Calculated properties

1. cubic CH4 (methane) (space group I-43m), pressure: 1.5 GPa: HSE06+D3 (remark: without LO-TO splitting) maximum zone-center phonon frequency (no LO-TO splitting) 3188 cm⁻¹
2. tetragonal Cs2CuAuCl6 (space group I4/mmm): MACE-MPA-0 (machine-learned potential) (remark: without LO-TO splitting) maximum zone-center phonon frequency (no LO-TO splitting) 381 cm⁻¹